Computed values

Crystal & Symmetry & Method & Result & observed \\
\hline
Li3TaO4 & I-43m, no. 217 & r2SCAN meta-GGA & volumetric mass density 5.95 g/cm3; energy above the convex hull of competing phases -25 meV/atom; energy of cohesion 5.72 eV per atom & - \\
ScHf2PtGeSi & Cmcm & r2SCAN meta-GGA & volumetric mass density 10.44 g/cm3; energy of cohesion 6.12 eV per atom; density of states at the Fermi level 0.583 per eV per atom & - \\
KRh2GeO6 & P21/m, no. 11 & r2SCAN meta-GGA & volumetric mass density 4.70 g/cm3; energy above the convex hull of competing phases 27 meV/atom; energy of cohesion 4.65 eV per atom & - \\
Y6(NH2)2As5 & C2/m, no. 12 & r2SCAN+D4 & volumetric mass density 4.82 g/cm3; energy above the convex hull of competing phases 103 meV/atom; density of states at the Fermi level 0.22 per eV per atom & - \\
Sc9Bi5O5 & P-1, no. 2 & r2SCAN+rVV10 & volumetric mass density 6.88 g/cm3; energy above the convex hull of competing phases 27 meV/atom; energy of cohesion 5.57 eV per atom; density of states at the Fermi level 0.31 per eV per atom & - \\
Ca4CdO5 & I4/m, no. 87 & r2SCAN+rVV10 & volumetric mass density 4.35 g/cm3; energy above the convex hull of competing phases 0 meV/atom; energy of cohesion 5.34 eV per atom & - \\
Eu4As2O & I4/mmm, no. 139 & r2SCAN+rVV10 & volumetric mass density 7.32 g/cm3; energy above the convex hull of competing phases 3 meV/atom; energy of cohesion 4.55 eV per atom; density of states at the Fermi level 0.09 per eV per atom & - \\
Cs2CuGaBi2 & P42/m & r2SCAN meta-GGA & volumetric mass density 5.62 g/cm3; energy above the convex hull of competing phases 140 meV/atom; energy of cohesion 2.38 eV per atom & - \\
LiBa4SbTe3 & P3m1, no. 156 & optB86b-vdW & volumetric mass density 5.04 g/cm3; energy above the convex hull of competing phases 18 meV/atom & - \\
Sc3HfC3 & Pm-3m, no. 221 & r2SCAN+rVV10 & volumetric mass density 5.85 g/cm3; energy above the convex hull of competing phases 76 meV/atom; energy of cohesion 6.77 eV per atom; density of states at the Fermi level 0.37 per eV per atom & - \\
CsHf9N12 & P31m & r2SCAN meta-GGA & volumetric mass density 9.02 g/cm3; energy of cohesion 6.98 eV per atom; density of states at the Fermi level 0.189 per eV per atom & - \\
HfTa2Bi & P4/nmm, no. 129 & r2SCAN+rVV10 & volumetric mass density 14.05 g/cm3; energy above the convex hull of competing phases 106 meV/atom; energy of cohesion 6.52 eV per atom; density of states at the Fermi level 0.93 per eV per atom & - \\
BaMg2(AsO4)2 & R-3, no. 148 & r2SCAN meta-GGA & volumetric mass density 4.55 g/cm3; energy above the convex hull of competing phases -21 meV/atom; energy of cohesion 4.96 eV per atom & - \\
Ba3Ge4Te & I4/mcm, no. 140 & r2SCAN+rVV10 & volumetric mass density 5.20 g/cm3; energy above the convex hull of competing phases 33 meV/atom; energy of cohesion 4.16 eV per atom & - \\
Mo3O2S4 & Cm, no. 8 & r2SCAN meta-GGA & volumetric mass density 4.78 g/cm3; energy above the convex hull of competing phases 54 meV/atom; energy of cohesion 5.12 eV per atom & - \\
Mg3WN4 & Pmn21, no. 31 & r2SCAN+rVV10 & volumetric mass density 5.09 g/cm3; energy above the convex hull of competing phases -130 meV/atom; energy of cohesion 5.23 eV per atom & - \\
Al2BiAs & I-42d, no. 122 & r2SCAN+rVV10 & volumetric mass density 5.23 g/cm3; energy above the convex hull of competing phases 44 meV/atom; energy of cohesion 3.53 eV per atom & - \\
AcCuAs2 & Imm2, no. 44 & r2SCAN+rVV10 & volumetric mass density 8.18 g/cm3; energy above the convex hull of competing phases -14 meV/atom; energy of cohesion 4.48 eV per atom; density of states at the Fermi level 0.15 per eV per atom & - \\
Ba4Nb2O9 & P63/m, no. 176 & r2SCAN meta-GGA & volumetric mass density 5.49 g/cm3; energy of cohesion 6.25 eV per atom & - \\
GeNb2S4 & Pmma, no. 51 & r2SCAN+rVV10 & volumetric mass density 4.88 g/cm3; energy above the convex hull of competing phases 49 meV/atom; energy of cohesion 5.31 eV per atom; density of states at the Fermi level 0.02 per eV per atom & - \\
V3O7 & Pmma, no. 51 & r2SCAN meta-GGA & volumetric mass density 3.57 g/cm3; energy above the convex hull of competing phases 66 meV/atom; energy of cohesion 5.86 eV per atom; density of states at the Fermi level 0.24 per eV per atom & V3O7 (C2/c): density = 3.46 g/cm³ (single crystal, macroscopic density) \\
CuMg30GaV16O72 & P3, no. 143 & r2SCAN meta-GGA & volumetric mass density 3.95 g/cm3; energy above the convex hull of competing phases 70 meV/atom; energy of cohesion 5.55 eV per atom & - \\
HgC12F23 & P-1, no. 2 & rev-vdW-DF2 & volumetric mass density 2.65 g/cm3; energy above the convex hull of competing phases 405 meV/atom & - \\
Na4MoO4Te & P-42m, no. 111 & r2SCAN+rVV10 & volumetric mass density 2.81 g/cm3; energy above the convex hull of competing phases 119 meV/atom; energy of cohesion 4.24 eV per atom & - \\